Relaxed structures from a DFT study of these cases:
- MoO2Cl2 adsorbed on a full inhibitor layer of phenol (bound by phenol + OH* → C6H5O* + H2O; 4.1 per nm²) on amorphous SiO2 with 4.1 OH per nm²
- the reaction [C6H5O]* + MoO2Cl2 → Cl* + [C6H5O]MoO2Cl at a full inhibitor layer of phenol (bound by phenol + OH* → C6H5O* + H2O; 4.1 per nm²) on amorphous SiO2 with 4.1 OH per nm²
- MoO2Cl2 adsorbed on a full inhibitor layer of phenol (bound by phenol + OH* → C6H5O* + H2O; 4.1 per nm²), less one molecule per cell, on amorphous SiO2 with 4.1 OH per nm²
- the reaction O-H* + MoO2Cl2 → O-MoO2Cl* + HCl at a full inhibitor layer of phenol (bound by phenol + OH* → C6H5O* + H2O; 4.1 per nm²), less one molecule per cell, on amorphous SiO2 with 4.1 OH per nm²
- the reaction [C6H5O]* + MoO2Cl2 → Cl* + [C6H5O]MoO2Cl at a full inhibitor layer of phenol (bound by phenol + OH* → C6H5O* + H2O; 4.1 per nm²), less one molecule per cell, on amorphous SiO2 with 4.1 OH per nm²

They can include metastable forms and reference structures, such as a clean host or a free molecule. Learned potentials proposed many of the starting structures, and made any amorphous part.

A slab (C30Cl2H32MoO62Si29), relaxed in r2SCAN+rVV10 with the first 34 atoms held:
156
Lattice="12.0481 0 0 -0.1842 12.0409 0 0 0 30" pbc="T T F"
H 6.495 8.504 6
H 1.397 2.37 6.221
H 5.891 4.253 6.189
H 11.44 11.547 6.235
O 0.269 11.591 6.618
O 0.771 2.226 6.933
O 8.161 3.645 7.092
H 10.633 4.226 7.212
Si 6.606 3.958 7.436
Si 6.571 8.685 7.449
Si 0.771 0.764 7.654
O 7.192 10.182 7.744
H 2.94 4.14 7.884
Si 9.444 3.98 8.027
O 5.941 2.668 8.148
O 7.549 7.546 8.092
O 5.076 8.57 8.086
O 2.237 0.405 8.21
O 6.488 5.182 8.481
O 9.145 0.083 8.704
O 11.695 0.874 8.784
O 9.067 5.368 8.81
O 3.884 10.753 8.875
O 9.703 2.679 8.951
Si 7.654 6.183 8.968
Si 7.948 10.878 9.001
Si 3.326 0.06 9.346
Si 10.2 1.178 9.301
Si 4.285 9.267 9.312
O 8.806 9.659 9.647
O 2.968 8.441 9.835
O 6.863 11.426 10.101
O 5.329 9.28 10.562
O 2.308 11.819 10.685
Si 3.011 4.317 9.327
O 3.024 5.911 9.45
O 4.467 1.166 9.66
Si 5.352 2.52 9.659
O 4.371 3.749 9.987
O 1.792 3.646 10.161
O 7.372 6.404 10.546
Si 2.839 7.024 10.578
O 6.522 2.635 10.787
O 10.328 1.098 10.91
Si 9.222 9.491 11.207
O 1.382 6.764 11.259
O 10.697 10.072 11.448
O 11.732 3.264 11.551
O 4.122 7.029 11.583
O 9.03 3.193 11.734
Si 1.298 3.348 11.674
O 9.051 7.976 11.719
Si 7.12 11.48 11.708
Si 10.437 2.378 11.909
Si 4.982 8.386 11.915
Si 7.597 2.463 11.982
Si 7.722 7.072 11.973
Si 2.029 0.324 12.13
O 7.904 0.881 12.089
O 8.211 10.378 12.087
O 2.003 1.966 12.204
O 0.328 11.899 12.362
O 6.437 7.949 12.463
O 1.64 4.606 12.675
O 5.887 11.232 12.724
Si 1.126 6.164 12.756
Si 11.399 10.692 12.765
O 3.997 9.246 12.865
O 8.081 6.012 13.155
O 2.801 11.638 13.216
O 0.196 9.446 13.34
O 10.655 1.902 13.432
O 11.677 6.168 13.418
O 7.109 2.878 13.476
O 1.883 7.294 13.652
O 10.313 11.337 13.802
H 6.101 5.122 13.938
Si 3.379 10.294 13.934
H 3.902 4.135 14.284
Si 1.129 8.572 14.332
Si 5.935 11.31 14.361
Si 10.192 0.753 14.474
H 1.017 1.92 14.592
C 5.407 5.618 14.601
Si 8.263 6.376 14.746
O 6.112 0.813 14.797
Si 7.261 1.939 14.805
C 4.158 5.05 14.807
O 8.675 1.138 14.884
Si 11.231 6.669 14.924
O 9.694 7.137 14.868
O 2.261 9.578 14.862
O 7.225 10.498 14.896
O 4.565 10.703 14.935
O 7.015 7.345 15.17
H 3.383 1.748 15.331
C 5.753 6.79 15.273
O 0.099 7.93 15.407
C 1.282 1.331 15.463
H 9.615 9.85 15.547
C 3.254 5.64 15.674
H 2.291 5.183 15.846
O 8.312 5.158 15.814
O 11.009 0.848 15.867
C 2.603 1.247 15.893
O 11.49 5.434 15.963
O 6.93 2.881 16.069
C 4.835 7.41 16.114
C 0.283 0.695 16.191
C 7.611 10.219 16.186
H 10.355 3.602 16.331
C 3.594 6.825 16.32
C 8.942 9.878 16.392
H 5.132 8.307 16.639
H 0.693 3.344 16.763
C 2.926 0.529 17.037
H 2.888 7.291 16.998
C 0.162 5.381 17.15
H 5.679 10.51 17.089
H 5.039 4.214 17.2
C 6.715 10.237 17.249
C 6.374 2.537 17.277
C 0.41 12.007 17.335
H 3.956 0.481 17.372
Cl 9.803 3.154 17.411
C 0.758 4.167 17.461
H 7.622 0.815 17.598
Mo 8.207 5.415 17.75
C 9.373 9.546 17.667
C 1.734 11.928 17.75
C 5.384 3.371 17.786
H 11.835 7.399 17.781
H 10.408 9.262 17.817
O 6.789 6.293 17.932
H 11.656 11.537 17.889
C 6.835 1.443 18
C 0.261 6.459 18.02
O 9.431 6.531 18.025
C 7.158 9.881 18.519
H 1.977 11.368 18.645
C 1.442 4.017 18.658
C 8.485 9.537 18.737
H 1.894 3.058 18.884
C 4.866 3.109 19.048
C 0.958 6.301 19.212
C 6.293 1.186 19.252
H 6.449 9.862 19.338
H 4.119 3.777 19.454
C 1.544 5.085 19.54
H 8.82 9.245 19.724
H 6.66 0.34 19.821
C 5.312 2.018 19.782
Cl 8.122 4.261 19.75
H 1.029 7.14 19.894
H 2.072 4.973 20.48
H 4.911 1.824 20.769

A slab (C30ClH31MoO62Si29), relaxed in r2SCAN+rVV10 with the first 34 atoms held:
154
Lattice="12.0481 0 0 -0.1842 12.0409 0 0 0 30" pbc="T T F"
H 6.495 8.504 6
H 1.397 2.37 6.221
H 5.891 4.253 6.189
H 11.44 11.547 6.235
O 0.269 11.591 6.618
O 0.771 2.226 6.933
O 8.161 3.645 7.092
H 10.633 4.226 7.212
Si 6.606 3.958 7.436
Si 6.571 8.685 7.449
Si 0.771 0.764 7.654
O 7.192 10.182 7.744
H 2.94 4.14 7.884
Si 9.444 3.98 8.027
O 5.941 2.668 8.148
O 7.549 7.546 8.092
O 5.076 8.57 8.086
O 2.237 0.405 8.21
O 6.488 5.182 8.481
O 9.145 0.083 8.704
O 11.695 0.874 8.784
O 9.067 5.368 8.81
O 3.884 10.753 8.875
O 9.703 2.679 8.951
Si 7.654 6.183 8.968
Si 7.948 10.878 9.001
Si 3.326 0.06 9.346
Si 10.2 1.178 9.301
Si 4.285 9.267 9.312
O 8.806 9.659 9.647
O 2.968 8.441 9.835
O 6.863 11.426 10.101
O 5.329 9.28 10.562
O 2.308 11.819 10.685
Si 3.004 4.303 9.329
O 3.005 5.898 9.455
O 4.47 1.165 9.663
Si 5.357 2.52 9.667
O 4.371 3.748 9.989
O 1.792 3.613 10.159
O 7.321 6.447 10.52
Si 2.848 7.022 10.576
O 6.51 2.64 10.82
O 10.31 1.087 10.91
Si 9.221 9.492 11.208
O 1.4 6.784 11.275
O 10.7 10.05 11.465
O 11.722 3.237 11.554
O 4.14 7.02 11.569
Si 1.288 3.32 11.672
O 9.034 7.977 11.715
Si 7.111 11.472 11.71
O 9.021 3.172 11.784
Si 10.43 2.352 11.928
Si 7.694 7.09 11.943
Si 4.978 8.386 11.915
Si 7.581 2.453 12.025
Si 2.022 0.304 12.135
O 7.882 0.871 12.108
O 8.214 10.382 12.088
O 1.993 1.945 12.222
O 0.324 11.872 12.358
O 6.426 7.958 12.496
O 1.637 4.586 12.657
Si 1.131 6.142 12.748
O 5.876 11.208 12.722
Si 11.415 10.656 12.781
O 3.973 9.224 12.861
O 8.043 5.951 13.034
O 2.781 11.605 13.227
O 11.659 6.171 13.343
O 0.23 9.408 13.327
O 10.674 1.85 13.437
O 7.101 2.842 13.537
O 1.888 7.22 13.708
H 6.012 4.987 13.781
O 10.351 11.292 13.846
Si 3.357 10.261 13.944
H 3.803 3.987 14.089
Si 1.12 8.517 14.346
Si 5.928 11.272 14.36
Si 10.213 0.718 14.496
C 5.364 5.37 14.554
Si 8.299 6.141 14.626
C 4.11 4.803 14.734
O 6.119 0.774 14.807
H 1.153 1.783 14.832
O 9.657 6.994 14.833
O 8.688 1.085 14.886
Si 7.281 1.885 14.851
Si 11.217 6.597 14.871
O 2.262 9.515 14.879
O 7.213 10.443 14.878
O 4.556 10.668 14.932
O 7.052 6.939 15.31
O 8.475 4.718 15.39
C 5.782 6.4 15.393
O 0.041 7.883 15.384
H 9.601 9.748 15.492
C 1.314 1.07 15.633
H 3.45 1.249 15.619
C 3.26 5.274 15.723
O 11.505 5.322 15.825
O 10.99 0.839 15.909
H 2.29 4.818 15.873
C 2.594 0.778 16.086
C 7.576 9.996 16.127
C 0.219 0.475 16.253
O 7.025 2.692 16.261
C 8.907 9.642 16.314
C 4.931 6.892 16.375
C 3.673 6.327 16.534
H 0.042 3.019 16.655
C 0.06 5.109 17.041
H 5.286 7.678 17.027
H 5.62 10.126 17.007
C 2.596 11.928 17.136
H 4.792 3.674 17.173
C 6.656 9.853 17.16
C 6.269 2.131 17.31
Mo 8.439 4.606 17.301
H 3.015 6.696 17.311
C 0.207 11.623 17.303
C 0.331 3.787 17.357
C 9.31 9.118 17.533
H 3.598 11.711 17.482
H 7.635 0.509 17.642
C 5.126 2.799 17.714
H 0.147 7.159 17.686
H 10.342 8.813 17.661
C 1.495 11.33 17.737
O 9.402 5.903 17.767
H 11.38 11.188 17.771
C 0.375 6.13 17.93
C 6.734 1.01 17.976
O 6.946 4.977 17.97
Cl 9.388 2.843 18.363
C 7.077 9.325 18.376
C 0.937 3.472 18.564
C 8.399 8.949 18.569
H 1.636 10.635 18.557
H 1.14 2.432 18.794
C 4.458 2.353 18.846
C 6.05 0.57 19.104
C 0.976 5.803 19.14
H 3.574 2.883 19.174
H 6.352 9.189 19.171
C 4.922 1.247 19.549
C 1.265 4.482 19.461
H 8.713 8.512 19.508
H 6.234 11.743 19.637
H 1.219 6.595 19.839
H 4.401 0.909 20.438
H 1.732 4.244 20.409

A slab (C30Cl2H32MoO62Si29), relaxed in r2SCAN+rVV10 with the first 34 atoms held:
156
Lattice="12.0481 0 0 -0.1842 12.0409 0 0 0 30" pbc="T T F"
H 6.495 8.504 6
H 1.397 2.37 6.221
H 5.891 4.253 6.189
H 11.44 11.547 6.235
O 0.269 11.591 6.618
O 0.771 2.226 6.933
O 8.161 3.645 7.092
H 10.633 4.226 7.212
Si 6.606 3.958 7.436
Si 6.571 8.685 7.449
Si 0.771 0.764 7.654
O 7.192 10.182 7.744
H 2.94 4.14 7.884
Si 9.444 3.98 8.027
O 5.941 2.668 8.148
O 7.549 7.546 8.092
O 5.076 8.57 8.086
O 2.237 0.405 8.21
O 6.488 5.182 8.481
O 9.145 0.083 8.704
O 11.695 0.874 8.784
O 9.067 5.368 8.81
O 3.884 10.753 8.875
O 9.703 2.679 8.951
Si 7.654 6.183 8.968
Si 7.948 10.878 9.001
Si 3.326 0.06 9.346
Si 10.2 1.178 9.301
Si 4.285 9.267 9.312
O 8.806 9.659 9.647
O 2.968 8.441 9.835
O 6.863 11.426 10.101
O 5.329 9.28 10.562
O 2.308 11.819 10.685
Si 3.018 4.298 9.326
O 3.044 5.894 9.452
O 4.471 1.161 9.659
Si 5.359 2.512 9.659
O 4.378 3.739 9.993
O 1.799 3.606 10.143
O 7.308 6.455 10.521
Si 2.863 7.019 10.565
O 6.536 2.621 10.776
O 10.356 1.111 10.902
Si 9.181 9.469 11.221
O 1.413 6.767 11.252
O 10.663 10.011 11.5
O 11.743 3.301 11.57
O 4.128 7.042 11.591
O 9.039 3.191 11.729
Si 1.314 3.322 11.665
O 9.001 7.956 11.743
Si 7.107 11.496 11.713
Si 10.453 2.391 11.903
Si 4.974 8.404 11.927
Si 7.611 2.452 11.972
Si 7.658 7.07 11.968
Si 1.994 0.292 12.129
O 7.953 0.876 12.057
O 8.16 10.356 12.093
O 1.962 1.925 12.207
O 0.307 11.823 12.344
O 6.407 7.958 12.522
O 1.762 4.575 12.631
Si 1.216 6.115 12.726
O 5.863 11.338 12.742
Si 11.401 10.619 12.798
O 4.003 9.272 12.883
O 7.945 5.914 13.048
O 11.764 6.068 13.345
O 2.729 11.619 13.256
O 10.704 1.839 13.392
O 0.215 9.374 13.362
O 7.081 2.835 13.457
O 1.946 7.223 13.678
O 10.345 11.271 13.867
Si 3.361 10.296 13.96
Si 1.149 8.489 14.346
Si 10.231 0.724 14.446
Si 5.905 11.389 14.386
O 9.284 4.221 14.524
H 5.556 4.656 14.472
Si 8.59 5.69 14.511
O 8.712 1.072 14.839
Si 7.347 1.965 14.817
O 9.752 6.799 14.814
O 6.162 0.867 14.906
Si 11.326 6.489 14.863
O 2.271 9.513 14.886
O 7.159 10.487 14.866
H 3.161 4.987 15.01
O 4.522 10.788 14.951
H 10 4.087 15.158
C 5.252 5.374 15.225
O 0.112 7.791 15.39
H 9.265 9.149 15.37
C 3.912 5.568 15.534
O 7.544 5.915 15.708
O 11.663 5.216 15.834
C 6.213 6.107 15.913
Cl 11.382 0.977 16.109
O 7.23 2.97 16.068
C 7.61 10.252 16.141
C 8.772 9.501 16.265
C 3.535 6.491 16.503
H 2.486 6.632 16.737
C 5.852 7.036 16.881
H 4.9 2.409 17.123
C 11.626 5.26 17.223
C 4.51 7.227 17.169
H 6.041 11.318 17.176
H 9.606 6.006 17.348
H 2.291 8.805 17.342
C 6.943 10.724 17.269
H 0.777 10.758 17.296
C 7.015 2.617 17.385
H 1.564 4.48 17.367
H 6.627 7.597 17.391
C 9.262 9.202 17.528
H 10.17 8.615 17.623
C 5.723 2.359 17.826
H 9.094 2.788 17.894
C 0.698 4.825 17.916
C 10.486 5.686 17.895
H 4.236 7.956 17.923
C 1.644 8.993 18.188
C 0.808 10.099 18.156
Cl 1.964 1.568 18.303
C 8.095 2.577 18.257
C 7.448 10.421 18.529
C 8.6 9.655 18.665
C 5.517 2.043 19.164
C -0.012 10.354 19.249
O 11.207 11.459 19.215
C 0.68 4.835 19.305
C 10.483 5.688 19.286
H 2.3 7.285 19.31
C 1.651 8.151 19.292
H 6.932 10.797 19.404
H 4.513 1.838 19.514
O 11.068 2.239 19.545
Mo 0.194 1.038 19.631
C 7.873 2.266 19.593
H 8.989 9.425 19.649
H 1.553 4.492 19.848
H 9.591 6.012 19.809
C 6.588 1.997 20.049
C 11.6 5.267 19.992
H 8.716 2.241 20.272
C 0.816 8.416 20.374
C -0.021 9.522 20.363
H 6.42 1.756 21.091
H 11.586 5.254 21.075
O 0.743 0.968 21.223
H 0.819 7.757 21.233
H 11.385 9.757 21.202

A slab (C24ClH27O59Si29), relaxed in r2SCAN+rVV10 with the first 34 atoms held:
140
Lattice="12.0481 0 0 -0.1842 12.0409 0 0 0 30" pbc="T T F"
H 6.495 8.504 6
H 1.397 2.37 6.221
H 5.891 4.253 6.189
H 11.44 11.547 6.235
O 0.269 11.591 6.618
O 0.771 2.226 6.933
O 8.161 3.645 7.092
H 10.633 4.226 7.212
Si 6.606 3.958 7.436
Si 6.571 8.685 7.449
Si 0.771 0.764 7.654
O 7.192 10.182 7.744
H 2.94 4.14 7.884
Si 9.444 3.98 8.027
O 5.941 2.668 8.148
O 7.549 7.546 8.092
O 5.076 8.57 8.086
O 2.237 0.405 8.21
O 6.488 5.182 8.481
O 9.145 0.083 8.704
O 11.695 0.874 8.784
O 9.067 5.368 8.81
O 3.884 10.753 8.875
O 9.703 2.679 8.951
Si 7.654 6.183 8.968
Si 7.948 10.878 9.001
Si 3.326 0.06 9.346
Si 10.2 1.178 9.301
Si 4.285 9.267 9.312
O 8.806 9.659 9.647
O 2.968 8.441 9.835
O 6.863 11.426 10.101
O 5.329 9.28 10.562
O 2.308 11.819 10.685
Si 3.011 4.299 9.329
O 3.028 5.895 9.452
O 4.472 1.162 9.662
Si 5.359 2.516 9.664
O 4.376 3.742 9.99
O 1.797 3.606 10.154
O 7.307 6.454 10.519
Si 2.859 7.019 10.569
O 6.526 2.629 10.802
O 10.333 1.098 10.906
Si 9.212 9.473 11.208
O 1.414 6.772 11.266
O 10.7 10.01 11.46
O 11.736 3.264 11.571
O 4.139 7.029 11.578
Si 1.306 3.318 11.674
O 9.016 7.962 11.717
Si 7.114 11.468 11.712
O 9.033 3.175 11.778
Si 10.447 2.364 11.923
Si 4.969 8.399 11.919
Si 7.598 2.441 12
Si 7.666 7.091 11.954
Si 2.012 0.295 12.135
O 7.915 0.862 12.081
O 8.207 10.368 12.088
O 1.979 1.929 12.216
O 0.322 11.833 12.349
O 6.412 7.981 12.509
O 1.714 4.576 12.646
Si 1.185 6.122 12.74
O 5.884 11.238 12.744
Si 11.424 10.609 12.771
O 3.967 9.251 12.859
O 7.971 5.963 13.056
O 11.717 6.119 13.328
O 0.238 9.365 13.327
O 2.753 11.619 13.26
O 10.69 1.83 13.42
O 7.096 2.792 13.511
O 1.933 7.208 13.7
O 10.35 11.249 13.826
Si 3.348 10.27 13.954
H 5.84 4.854 14.339
Si 1.14 8.484 14.35
Si 5.925 11.266 14.384
Si 10.258 0.682 14.462
Si 8.371 6.069 14.63
Si 7.338 1.844 14.817
Si 11.254 6.543 14.842
O 9.71 6.978 14.78
O 6.167 0.75 14.898
O 8.729 1.012 14.866
H 3.504 4.297 14.89
O 2.255 9.514 14.887
O 7.18 10.379 14.889
O 4.535 10.695 14.948
C 5.298 5.451 15.065
O 8.767 4.629 15.205
C 3.98 5.139 15.381
O 0.077 7.823 15.384
H 9.478 9.392 15.413
O 7.223 6.86 15.468
H 8.129 4.109 15.725
C 5.914 6.531 15.694
O 11.59 5.265 15.784
Cl 11.404 0.834 16.129
O 7.175 2.821 16.112
C 7.683 10.265 16.163
C 3.273 5.902 16.302
C 8.949 9.712 16.298
H 2.246 5.656 16.543
C 5.209 7.316 16.601
C 3.89 6.997 16.898
C 11.335 5.058 17.111
H 5.712 8.154 17.067
H 0.678 3.439 17.153
H 5.97 11.096 17.178
H 9.875 6.629 17.342
C 6.963 10.673 17.283
H 5.006 2.132 17.379
C 7.127 2.399 17.436
H 3.344 7.608 17.608
C 9.503 9.57 17.563
H 9.242 2.636 17.716
C -0.022 4.024 17.735
H 10.496 9.146 17.66
C 10.422 5.829 17.827
C 5.897 2.081 17.992
C 8.298 2.368 18.177
C 7.527 10.519 18.544
C 8.795 9.972 18.691
C 11.802 3.763 19.08
C 10.207 5.556 19.172
C 5.845 1.715 19.331
H 6.966 10.841 19.413
C 8.229 1.999 19.515
H 0.296 2.958 19.562
H 9.491 6.155 19.722
H 9.23 9.862 19.677
H 4.89 1.469 19.78
C 10.894 4.527 19.805
C 7.008 1.674 20.093
H 9.138 1.972 20.102
H 10.722 4.323 20.854
H 6.961 1.39 21.138

A molecule (C6ClH5MoO3), relaxed in r2SCAN+rVV10:
16
C6ClH5MoO3
O 0.008 1.609 0.248
C 0.08 0.247 0.317
C 0.581 -0.31 1.489
C 0.659 -1.69 1.598
C 0.245 -2.504 0.55
C -0.253 -1.932 -0.615
C -0.342 -0.553 -0.74
H 0.9 0.344 2.29
H 1.048 -2.131 2.508
H 0.309 -3.581 0.641
H -0.578 -2.562 -1.434
H -0.724 -0.099 -1.647
Mo -0.285 2.945 -1.024
O 0.005 2.342 -2.57
O 0.775 4.221 -0.737
Cl -2.43 3.654 -0.874
